DFT results

| Crystal | Space group | Case | Theory | Remark | Result |
|---|---|---|---|---|---|
| Ba2Cl2PTl | P-6m2, No. 187 | - | MACE-MPA-0 (machine-learned potential) | without LO-TO splitting | top zone-centre optical mode 236 cm⁻¹ |
| C10H22MnN4O16P4 | P-1, No. 2 | at 5 GPa | r2SCAN+rVV10+SOC | - | maximum atom-resolved spin moment 4.555 μ_B; maximum absolute local orbital moment 0.001 μ_B |
| Cd2Hg2S7SeZn4 | Pm, No. 6 | +1.5% shear strain between [010] and [001] | PBEsol | - | theoretical E_gap 0.64 eV |
| S4SeTi | P2/m, No. 10 | - | r2SCAN+D3(BJ) | - | directionally averaged hole effective mass (harmonic mean) 0.144 m_e; Voigt–Reuss–Hill shear modulus 28.19 GPa; VRH Young's modulus 68.52 GPa; VRH Poisson's ratio 0.215 |
| Cd6ZnS2Se5 | R3m | -1.2% biaxial strain in the (0001) plane | r²SCAN | - | volume per atom 26.6 Å3/atom |
| AuNiS2 | P6_3/mmc, No. 194 | - | optPBE-vdW | - | density of states N(E) averaged over approximately E_F ± 0.2 eV 0.610 states/eV per atom |
| Bi4SSc5 | I4/mmm, No. 139 | - | PET-OMat-S (machine-learned potential) | - | formation energy per atom -0.82 eV/atom |
| Ga2GeTe | Fdd2, No. 43 | I-4 order | PBEsol | - | relative energy E_rel (reference: I-42d ordering) 0.001 meV per atom |
| Pt4Al | I4/m | - | PET-OMat-S (machine-learned potential) | - | Voigt–Reuss–Hill shear modulus 40.97 GPa; VRH Young's modulus 115.7 GPa; elastic stiffness c11 265.6 GPa; elastic stiffness c12 209.0 GPa; elastic stiffness c13 192.4 GPa; elastic stiffness c33 248.3 GPa |
| Cu4GeSiTe6 | Cm, No. 8 | -0.8% biaxial strain in the (100) plane | MACE-MPA-0 (machine-learned potential) | - | volume per atom 27.0 Å3/atom |
| ordered PbS0.625Se0.375 | C2/m, No. 12 | C2/m order with 46% unlike pairs | PBEsol | - | relative energy taking the Cm atomic ordering with 42% unlike-species pairs as zero -0.981 meV per atom |
| CrRb3Te4 | I-43m, No. 217 | - | PBEsol | - | volume per atom 39.4 Å3/atom |
| Mn2Al | P-62m | - | r²SCAN | doubtful: it includes the strain energy of another functional's geometry | formation energy per atom 0.07 eV/atom |
| MnFeGe | Pmmn | at 4 GPa | PBEsol+DMFT | - | largest long-lived d-shell local moment in the paramagnetic state 2.891 μ_B; maximum short-time (τ = 0) d-shell moment 3.203 μ_B |
| AsGeSe | Pnna, No. 52 | +0.75% biaxial strain in the (001) plane | r2SCAN+D3(BJ) | - | theoretical E_gap 1.77 eV |
| Al2LaLuO6 | P-3m1, No. 164 | at 5 GPa | PBEsol | - | theoretical E_gap 3.33 eV |
| SrPt2AlGe | P4/nmm | - | r²SCAN | - | volume per atom 19.7 Å3/atom |
| Pt3RuSi4Sr2 | P-4m2, No. 115 | - | PET-OMat-S (machine-learned potential) | without LO-TO splitting | top zone-centre optical mode 366 cm⁻¹ |
| AlH6KOs | P312, No. 149 | - | HSEsol | - | average electron effective mass 0.88 m_e |
| FHMgO | Pmn2_1, No. 31 | - | LDA | - | theoretical lowest direct bandgap 4.764 eV |
| Mo2Ti2V | R-3m, No. 166 | - | WC | doubtful: it includes the strain energy of another functional's geometry | formation energy per atom -0.08 eV/atom |
| AsGa6P2Sb3 | P3m1, No. 156 | - | PBEsol | - | volume per atom 24.7 Å3/atom |
| InLa2Pt4Sn3 | P-4m2, No. 115 | - | r²SCAN | - | a 4.601 Å; c lattice constant 10.75 Å; density 11.15 g/cm3; average distance from each atom to its closest neighbor 2.811 Å |
| CoIrPtTi | F-43m, No. 216 | - | LDA | - | density of states N(E) averaged over approximately E_F ± 0.2 eV 1.495 states/eV per atom; mean Fermi speed 2.000 10⁵ m/s; spin polarization near the Fermi level -30.09 %; maximum atom-resolved spin moment 0.927 μ_B |